vdW-DF2 run on BiBr3 (P21/c), -0.5% uniaxial strain along [010] finished: total energy per atom referenced to zero strain = 0.052 meV per atom, uniaxial stress (tension positive) = -0.097 GPa
LDA run on Ni2Mo2Si3Ge (P4mm) finished: volume = 12.5 Å^3/atom